formula  space group  case  theory  remark  result
Ta2WZrSe8  P-6m2  -  HSE06+D3(BJ)  -  D(E) averaged from about 0.4 eV below to about 0.4 eV above E_F 0.293 states/eV per atom
molybdenum rhenium tin sulfide Mo2ReSnS8  Pmm2  Pmm2 order with 57% unlike pairs  r²SCAN  -  D(E) averaged from about 0.4 eV below to about 0.4 eV above E_F 0.323 states/eV per atom
intermetallic La4Pb3  R-3  -  HISS  doubtful  D(E) averaged from about 0.4 eV below to about 0.4 eV above E_F 0.303 states/eV per atom
intermetallic Pd4NiAgIn6  I4/mmm  -  r²SCAN  -  D(E) averaged from about 0.4 eV below to about 0.4 eV above E_F 0.292 states/eV per atom; modulus of rigidity (Hill average) 29.60 GPa; Young's modulus (Voigt–Reuss–Hill average) 82.15 GPa; C11 176.7 GPa; C12 75.01 GPa; C13 112.2 GPa
AgCuHgGeSe4  Ama2  -  OFR2  -  D(E) averaged from about 0.4 eV below to about 0.4 eV above E_F 0.415 states/eV per atom
iron rhodium telluride FeRh2Te4  P-1  -  LDA  -  D(E) averaged from about 0.4 eV below to about 0.4 eV above E_F 0.678 states/eV per atom; largest single-site spin moment (m_max) 1.565 Bohr magnetons
calcium aluminum gallium nitride Ca2AlGaN2  Ima2  -  PBEsol  doubtful  D(E) averaged from about 0.4 eV below to about 0.4 eV above E_F 0.166 states/eV per atom
MgCu7S5Se3  P3m1  +1.5% biaxial strain in the (0001) plane  PBEsol  -  D(E) averaged from about 0.4 eV below to about 0.4 eV above E_F 0.756 states/eV per atom; total energy per atom referenced to zero strain 2.269 meV/atom; average in-plane normal stress (+ tensile, − compressive) 1.429 GPa
AgCrTeF2  P4/mmm  spins parallel  WC  -  D(E) averaged from about 0.4 eV below to about 0.4 eV above E_F 0.262 states/eV per atom; spin polarization near E_F 60.56 %; largest single-site spin moment (m_max) 2.886 Bohr magnetons
ZrTaV4  I-4m2  -  r²SCAN  doubtful: the average over energy may be far from the value at the Fermi level itself, and can even change the other way  D(E) averaged from about 0.4 eV below to about 0.4 eV above E_F 1.566 states/eV per atom
copper cobalt tin selenide CuCoSnSe4  Imma  +3% biaxial strain in the (001) plane  PBEsol  -  D(E) averaged from about 0.4 eV below to about 0.4 eV above E_F 0.417 states/eV per atom; total energy per atom referenced to zero strain 11.97 meV/atom; average in-plane normal stress (+ tensile, − compressive) 3.012 GPa
CrNbCN  P4/mmm  +2.4% biaxial strain in the (001) plane  PBEsol  -  D(E) averaged from about 0.4 eV below to about 0.4 eV above E_F 0.370 states/eV per atom; largest single-site spin moment (m_max) 2.451 Bohr magnetons; total energy per atom referenced to zero strain 20.10 meV/atom; average in-plane normal stress (+ tensile, − compressive) 13.09 GPa